Computed values

* dissociation of adsorbed SiCl2I2 into adsorbed SiCl2I and I on the Ni/Si-terminated NiSi(111) surface: RPBE//rev-vdW-DF2 (remark: not checked against measurements) ΔEr (each adsorbed species calculated separately) -1.50 eV
* Mg and Ta co-doped wurtzite AlN (33.3% and 16.7% of cation sites, respectively), 0 GPa, Al24Mg16Ta8N48 quasirandom supercell, single configuration, one polar domain: r²SCAN+rVV10 (remark: functionals disagree widely) clamped-ion contribution to the piezoelectric constant e33 -0.36 C m⁻², internal-strain contribution to the piezoelectric constant e33 3.42 C m⁻²
* clean (100)-oriented TiN surface, surface Ti atom (bonded to 5 N, and to O of the adsorbate; 0.5 Å above the adsorbate-free surface's top heavy atom) beside the adsorbed product of the step RuO4 → RuO3* + O*, adsorbate coverage of 0.86 per nm²: r²SCAN on r²SCAN+rVV10 geometries (remark: may be in another magnetic state; the product may have lower forms; may include a change of magnetic state) Bader charge of Ti with the core hole (hole charge included) 1.70 e, local spin magnetic moment on Ti in the core-hole state -0.80 Bohr magnetons
* (benzene)(1,3-cyclohexadiene)ruthenium adsorbed on amorphous Si3N4 with 4.3 NH2 and 4.3 NH per nm², coverage 0.86 per nm², intact: r²SCAN+rVV10 (remark: one small patch, and a learned potential made the glass; the surface is metastable, as it has a lower form) surface distortion energy 0.02 eV, deformation energy of the adsorbate 0.04 eV, E_int between the deformed adsorbate and surface -0.94 eV, nonlocal dispersion contribution to the adsorption energy -0.57 eV
* Ga1 In1 O4 Zn1 in R3m, no. 160, sodium-for-gallium substitution, ordered structure, charge state -2, phonon-carrier scattering neglected, defect concentration 1×10²⁰ cm⁻³, directionally averaged: HSE06 (partly with r²SCAN force constants) + T-matrix and Boltzmann transport (remark: the same calculation in r2SCAN missed its lab check on dopants that give free carriers; the real, disordered material conducts heat much less well) κ_lat at 300 K with the defects modeled as pure mass disorder 24.8 W m-1 K-1
* NH2-covered α-cristobalite SiO2(101) (coverage 4.9 nm⁻²), reaction N-H* + AlMe3 → N-AlMe2* + CH4 (first ligand exchange), computational cell spanning 1.63 nm^2: r²SCAN+rVV10 (remark: the surface is metastable, as it has a lower form) position of the slab's highest filled level on the vacuum scale prior to the reaction step -5.93 eV, pre-reaction slab LUMO (vs. vacuum) -0.50 eV, outward dipole change Δμ per cell (TS − initial surface) -0.34 e Å
* MoBr4(a) + H(a) → MoBr3(a) + HBr(a) on tetragonal MoSi2(112) (Si-terminated): optB88-vdW//rev-vdW-DF2 (remark: this method puts whole depositions too far uphill) ΔEr (each adsorbed species calculated separately) -0.08 eV
* La2 Ni3 in Cmce, no. 64, relaxed using the r2SCAN functional, a the shortest axis and b the longest: r²SCAN + SOC product of bulk resistivity and electron mean free path for current along a, with constant mean free path 15.8 ×10⁻¹⁶ Ω m², b-axis ρ₀λ figure of merit in the constant-mean-free-path approximation 17.8 ×10⁻¹⁶ Ω m², product of bulk resistivity and electron mean free path for current along c, with constant mean free path 16.7 ×10⁻¹⁶ Ω m², ρ×λ figure of merit (constant mean free path, from the isotropic average of the conductivity tensor) 16.7 ×10⁻¹⁶ Ω m²
* amorphous HfO2 surface with an OH density of 6.7 nm⁻², reaction MoOF4 → MoOF3* + F*, 1.19 nm² periodic slab model: HSE06-D3(BJ)//r²SCAN+rVV10 (remark: not checked against measurements; one patch of a glass that a learned potential made; other bonds change too) reaction energy to the adsorbed products, relative to the separated reactants -2.15 eV
* amorphous In-Ga-Zn oxide (In:Ga:Zn = 3:1:1), O atom (bonded to 3 In; 2.52 Å from the defect) at an O vacancy holding one H (charge -1; as H on metal; the missing O was bonded to 3 In and 1 Ga; nearest metals Ga at 1.4 Å, In at 2.0 Å, In at 2.5 Å, In at 3.6 Å and Ga at 3.9 Å): LAK on r²SCAN geometries (remark: such values missed their lab check; a learned potential made the glass; metals trap two of the electrons, and in HSE06 such forms are almost never as stable as charge +1) ¹⁷O C_Q 4.23 MHz
* Rh⁺ + Br + 2e⁻ channel of gas-phase RhBr electron ionization: ωB97M-V//ωB97X-D3(BJ) (remark: not checked against measurements; includes a large, rough spin-orbit shift; an atom's spin-orbit lowering may be too small) thermodynamic threshold (T = 0 K) 10.31 eV
* amorphous Al2O3 surface with an OH density of 7.2 nm⁻², reaction C3H9OSi* + H2 → C3H10OSi + H* at a full inhibitor layer of hexamethyldisilazane (bound by SiMe3(NHSiMe3) + H* → SiC3H9* + SiC3H11N; 2.7 per nm²), A = 1.11 nm², P = 10 Pa: transition-state theory on HSE06-D3(BJ)//r²SCAN+rVV10 (remark: r2SCAN+rVV10 missed its lab check on layers' densities and losses; one patch of a glass that a learned potential made; the slab has a lower form) Arrhenius activation energy for reaction from the adsorbed state (250 °C) 1.58 eV, log k (base 10, k in s⁻¹) for the surface reaction from the adsorbed state at 250 °C -4.8, log10 of the reverse rate constant in s⁻¹ at 250 °C 7.7, −kB d ln k_des/d(1/T) of the gaseous product at 250 °C 1.23 eV, decadic logarithm of the rate constant for release of the gaseous product from the surface in s⁻¹ at 250 °C 6.6, base-10 logarithm of the reactive sticking coefficient, 250 °C -19.2
* diamond(111) with one C–H bond at each surface C atom, band of the skeletal bend at Mo bonded to C, Cl and two O (mixed with the Mo-Cl stretch of Cl bonded to Mo; one mode per cell) at the reacting site after the step C-H* + MoO2Cl2 → C-MoO2Cl* + HCl, slab model with a cell area of 0.9 nm²: rev-vdW-DF2 (remark: not checked against measurements; the product may have lower forms; less sure, as it couples to atoms that were held) out-of-plane IR intensity per cell 3.5 km/mol
* Si(100)-(2×1), with one H on each dimer atom, reaction RuCpEt(CO)2 → Ru(C5H5)(CO)2* + Et* (opening one of the surface's Si-Si bonds; RuCpEt(CO)2 = dicarbonyl(cyclopentadienyl)(ethyl)ruthenium), 1.18 nm² cell: rev-vdW-DF2//r²SCAN+rVV10 (remark: not checked against measurements) reaction energy to the adsorbed products, relative to the separated reactants -1.22 eV
* polar orthorhombic (Pca21) ZrO2 with Si on 6.25% of the cation sites, (001) film at -3% biaxial strain, one quasi-random Zr30Si2O64 cell, single domain, axis 1 the long one and 3 along the polarization as counted from fluorite: PBEsol (remark: not checked against measurements) stiffness matrix element C11 426 GPa, stiffness matrix element C22 351 GPa, stiffness matrix element C33 343 GPa, stiffness matrix element C23 153 GPa, stiffness matrix element C13 134 GPa, stiffness matrix element C12 199 GPa
* aqueous conversion of [Co(C4H4O6)(H2O)4]⁺ (octahedral, singlet, ligand bound by 1 alcohol O and 1 carboxyl O, protonated at alcohol O and carboxyl O) to [Co(C4H5O6)(OH)(H2O)3]⁺ (octahedral, quintet, ligand bound by 1 alcohol OH and 1 carboxyl O, protonated at alcohol O, carboxyl O and coordinated alcohol O), balanced by liquid water; ligand, in any protonation state: L-tartrate: LC-ωPBE-D3(BJ)/SMD//B3LYP-D4 with no outer waters (remark: not checked against measurements) standard Gibbs free energy change at 25 °C 44.4 kJ mol⁻¹